Calculated properties

crystal	space group	method	theoretical energy gap [eV]
CsKPdO2	C2/m	DFT (r2SCAN)	1.49